Simulation summary

CaF2-type CoSi₂, (110) in-plane biaxial strain of +3%, no out-of-plane cell relaxation
functional: DFT-HSE06
DOS within ~0.2 eV of EF: 0.282 states/eV per atom
avg. Fermi velocity vF: 9.143 10⁵ m/s

ZnPb₆S₂Se₅ (R3m)
functional: r2SCAN+SOC
remark: doubtful: it includes the strain energy of another functional's geometry
formation energy per atom: -0.5 eV/atom

Zn₃Co (I4/mmm), lattice fixed to that of CoPt₃
functional: PET-OMat-S (machine-learned potential)
frequency of the lowest Γ-point optical mode (negative values denote imaginary frequencies): 93.71 cm⁻¹

Al₃Ga₃N₄As₂ (P3m1)
functional: DFT-PBEsol
formation energy per atom: -0.4 eV/atom

HgMg3Se3Te (P3m1), +1.2% biaxial strain in the (11-20) plane
functional: DFT-HSE06
remark: without LO-TO splitting
ω_max(Γ): 291 cm⁻¹

Cs₆OTe₂ (P3̄m1)
functional: DFT-r2SCAN
mean clamped-ion dielectric constant: 4.033
long-wavelength refractive index n∞ averaged over polarisation directions: 2.008
Δn (ne − no): 0.005

Na2PtBr6 (R-3)
functional: r2SCAN+D3(BJ)
remark: doubtful
harmonic mean of the directional hole effective masses: 3.401 m₀

CuGa4AlTe8 (P-42m)
functional: DFT-PBEsol
V/N: 29 Å³ per atom